Calculated properties

Calculations on an O atom (bonded to C, and to Ti of the surface) of intact adsorbed acetic acid on bare anatase TiO2(101) (coverage 0.86 per nm²) with PBEsol ΔSCF on r2SCAN+rVV10 geometries yield an O 1s core ionization energy (relative to the vacuum level of the surface with no adsorbate, calibrated using one experimental peak) of 537.91 eV and an oxygen 1s core-electron binding energy shift (ΔCEBE) from the same level in the substrate of 2.24 eV.
With HSE06, we obtain for a sulfur–zinc defect pair (S<sub>Si</sub>–Zn<sub>Si</sub>) in silicon (spin magnetic moments of 1 and 0 μB in charge states +1 and 0, respectively) (remark: such values missed their lab check) a ħω_eff, charge state q = +1, along the +1/0 configuration coordinate of 24 meV, a reorganization energy in charge state 0, from the optimized geometry of charge state +1 of 0.14 eV, a dimensionless Huang–Rhys coupling constant S for the defect relaxing in charge state 0 from its charge +1 geometry of 5.2, a ħω_eff, charge state q = 0, along the +1/0 configuration coordinate of 28 meV and a photoluminescence linewidth at 0 K for recombination of a conduction-band electron with the defect in charge state +1 of 0.15 eV.
With RPBE, we obtain for diffusion of the pair of substitutional Mg and a vacancy on Ru sites along the Σ3 (112)[1-10] symmetric tilt grain boundary in CsCl-type RuAl (remark: not checked against measurements) a defect formation energy at the boundary minus that of the same defect in bulk RuAl of -0.91 eV.
With r2SCAN on HSE06 geometries, we obtain for an iridium substitutional on gallium in gallium nitride (charge -1, spin 3/2, about C3v symmetry, nucleus: Ga with 4 N at 1.95 Å, 5.25 Å from the atom with the most spin) an e²qQ/h for ⁶⁹Ga of -0.59 MHz and a net spin within the atom's Voronoi cell of 0.003 electrons.